First-principles data

Formula; Symmetry; System; Method; Result
cassiterite (tin dioxide); -; In–N complex (In_Sn–N_O), defect charge +3, C1 point symmetry; r²SCAN; "average distance between the defect N atom and 2 neighboring O atoms 1.361 Å; net integrated spin magnetization 1 μ_B"
rhombohedral lanthanum aluminate; R3̄c; N–vacancy complex (N_O–V_La), defect charge +1, C1 point symmetry; PBEsol at r²SCAN's lattice; average distance between the defect N atom and 2 neighboring O atoms 1.380 Å